Calculated properties

Formula	Space group	System	Functional	Remark	Magnetic moment per atom [μ_B/atom]
NbCrS5	P21/m	sheet, 1 layer	PBEsol	-	0.35
LaCo2GeN	Cmcm, no. 63	-	r2SCAN	-	0.49
Ni5Ge	Cmme	(110) surface, 4.0 Å film	r2SCAN	-	0.51
Fe2Al(001) surface	I4_1/amd, no. 141	d_slab = 5.6 Å	HSE06	-	1.80
ferberite (FeWO4)	-	-	r²SCAN+rVV10	-	0.67
Ca4MnHgO6	C2/m, no. 12	-	r2SCAN	-	0.42
LaCrAs2	-	(11-20) film, about 8 Å thick (on the ordered crystal's own axes)	HSEsol	-	0.76
GdPd2Ga2Si	Cmmm, no. 65	-	optB88-vdW+U	-	1.18
SbVO4(001) surface	P2_1/c, no. 14	d_slab = 5.2 Å	r2SCAN	not the ground state	0.00
Cr2InCl6	P-31m	(11-20) surface, 12.4 Å film	r²SCAN+rVV10	-	0.78
Ni2Cu(001) surface	I4_1/amd, no. 141	d_slab = 15.7 Å	PBEsol	-	0.33
Lu5ScIrO12	P1	-	mBEEF	-	0.16
V3Mn2Co	P4/mmm, no. 123	-	PBEsol	-	0.25
NiBiO4	I41md	(110) surface, 4.7 Å film	r2SCAN	-	0.17
W2MoVO8(010) surface	Cmm2, no. 35	d_slab = 10.2 Å	r2SCAN	-	0.08
Co11Pb5	Pm-3m, no. 221	-	HSE06	-	1.16
Fe2Co5RuGa8	I4/mmm, no. 139	-	r2SCAN	doubtful	0.42
Co3PdNi6	P21/m	(010) surface, 5.2 Å film	HSE06	-	1.18
Ti6Bi2N	-	film with its surfaces parallel to the (0001) planes, thickness ≈ 14 Å, indices referred to the ordered cell, Sb substituted for the outermost Bi	PBEsol	-	0.10
TiCo2Al	Imm2	(100) surface, 4.6 Å film	r2SCAN	doubtful	0.37
FePt3(100) surface	I4/mmm, no. 139	d_slab = 7.7 Å	r2SCAN	-	1.09
CeY2In3	P4/mmm	-	MS-B86bl	doubtful	0.13
Sc3Co2Pd(110) surface	P4/mmm, no. 123	d_slab = 4.4 Å	HSE06	-	0.19
Mn3Ni2(101) surface	P4/mmm, no. 123	d_slab = 10.8 Å	HSEsol	-	2.89
Mn11FePt4Pd2Ni2	I4mm, no. 107	-	PBEsol	doubtful	1.87
CoCuAl(100) surface	P2_1/m, no. 11	d_slab = 11.5 Å	HSE03	-	0.59
EuPd3	-	film with its surfaces parallel to the (111) planes, approx. thickness 7 Å, Y instead of the outermost Eu	r2SCAN	-	0.54
CoNi2	I41/amd	(001) surface, 5.2 Å film	PBEsol	-	1.06
WCo4Al	P-3m1	-	HSE06	-	1.35
Cs2MoOCl5	I4mm	(100) surface, 7.2 Å film	LDA	-	0.11
MnFe4Ni5(101) surface	P4/m, no. 83	d_slab = 8.9 Å	r²SCAN+rVV10	-	1.96
SbVS4	C2/m, no. 12	ultrathin sheet, 1 layer thick	HSE06+D3(BJ)	-	0.33